DFT results

Task: estimate the HSE06 + spin-orbit coupling result for n-type conduction in matlockite PbClF.
Answer: maximum PF/τ at 300 K with a Seebeck coefficient of at least 100 μV/K in magnitude 3.0 ×10¹⁰ W/(m K² s)

Task: estimate the HSE06 + spin-orbit coupling result for Ag9GaS6 [P1].
Answer: ni at 600 K 6.1e+15 cm^-3 and ni at 900 K 2.2e+17 cm^-3

Task: estimate the r2SCAN meta-GGA result for intermetallic Ni3Sn4 [C2/m].
Answer: direction-averaged coefficient of linear thermal expansion (CLTE) at 300 K 13.7 ppm/K, average linear thermal expansion coefficient between 300 and 1000 K 14.3 ppm/K, coefficient of thermal expansion at 300 K in the full quasiharmonic approximation 14.9 ppm/K, thermal expansivity due to electrons 0.1 ppm/K, thermodynamic Gruneisen parameter (300 K) 1.98 and thermal pressure coefficient at 300 K 4.5 MPa/K
Experimentally, it has a linear thermal expansion coefficient of 13.7 10⁻⁶/K (monoclinic).

Q: What does r2SCAN + spin-orbit coupling give for hole transport in xenotime TbPO4?
A: The thermopower S with 1e+18 carriers/cm³ at 300 K is 683 μV/K, the thermopower S with 1e+19 carriers/cm³ at 300 K is 486 μV/K, the thermopower S with 1e+20 carriers/cm³ at 300 K is 292 μV/K and the thermopower S with 1e+21 carriers/cm³ at 300 K is 144 μV/K.